Simulation summary

[N12] NaCaCoH6 (space group F-43m), Vac_Na^{0}, 36 atoms/cell: net spin moment of the cell = 1 μB, largest spin moment on one atom = 0.266 μB
[DFT-PBEsol] Ca2FeIr4Ge3 (space group P-4m2), Ca_i^{0}, 30 atoms/cell (remark: not the ground state): largest shift of a host atom = 2.682 Å
[DFT-r2SCAN] Ga2BP3 (space group Cm), Hg_B, 1 out of 6: computed widest gap near the Fermi level = 1.222 eV, computed gap between filled and empty levels = 0.000 eV
[DFT-r2SCAN] Ti2MoC3 (space group Pnma), Sc_Ti (site 1 of 2), 1 out of 16: lattice constant a = 6.144 Å, lattice constant b = 4.336 Å, lattice constant c = 9.214 Å, mean distance from the doped site to its 6 nearest neighbours = 2.222 Å, change in volume per atom = 0.798 %
[DFT-PBEsol] MgTiIrRh (space group F-43m), neutral Ir-on-Mg antisite, 32-atom cell: density of states within about 0.4 eV of the Fermi level = 0.422 states/eV per atom
[DFT-PBEsol] ordered GaAs0.5Sb0.5(001) surface (space group P21), 10.9 Å slab: work function = 4.0 eV
[OFR2] Na2SrSnCl6 (space group R3), Vac_Cl^{0} (site 1 of 2), vs. pure elements, 30 atoms/cell (remark: doubtful: it includes the strain energy of another functional's geometry): defect formation energy = 3.7 eV
[DFT-HSE06] Cd5HgSe4Te2 (space group Cm), Se_Te^{0} (next to 4 Cd), 36 atoms/cell: mean outward shift of the defect site's first shell of neighbours = -0.131 Å, largest shift of a host atom = 0.152 Å
[DFT-PBEsol] Hf2Co2Au (space group P4/mbm): elastic constant C33 = 217.4 GPa, elastic constant C44 = 81.18 GPa, Poisson's ratio (Hill average) = 0.342, longitudinal speed of sound in a polycrystal = 4.264 km/s, transverse speed of sound in a polycrystal = 2.088 km/s, elastic Debye temperature = 280.9 K
[r2SCAN+D3(BJ)-ATM] Mg2Zn3S2O3 (space group P1): volume = 15 Å³ per atom
[DFT-r2SCAN] MgCd3Zn2S6(10-10) surface (space group P31m), 17.9 Å slab: surface energy = 0.4 J/m²
[BLYP] MgNi2O4 (space group Cmcm): density of states within about 0.4 eV of the Fermi level = 0.417 states/eV per atom, spin polarisation near the Fermi level = 10.68 %, largest spin moment on one atom = 0.769 μB
[DFT-r2SCAN] Ca6S5 (space group C2/m), Sb_S (site 3 of 3), 1 out of 15 (remark: doubtful: the result may have an error that comes from the set-up or the analysis): computed widest gap near the Fermi level = 0.268 eV
[DFT-PBEsol] V2WCr3(100) surface (space group Cmmm), 4.1 Å slab: work function = 4.7 eV
[r2SCAN+D3(BJ)-ATM] YPd2Si(10-10) surface (space group P63/mmc), 14.7 Å slab: surface energy = 1.9 J/m²
[DFT-PBEsol] Pt7Cu (space group Fm-3m), Au substituting for Pt (next to 12 Pt), 1 in 28: substitution energy = 0.5 eV